{"formula": "a free-standing (100) film of 6 cation layers cut from polar orthorhombic (Pca21) ZrO2", "case": "polar axis c, 1×2 cell, bare, doped with 1 Al for Zr and 1 interstitial H per 51 Å² cell, dopants in the second cation layer", "xc": "LDA on r²SCAN+rVV10 geometries", "remark": "the same calculation in r2SCAN+rVV10 missed its lab check; the doped film is only metastable; the doped film is only metastable with the dopants in the middle", "segregation energy from the film's middle (negative if favorable) [eV per Al]": -0.502}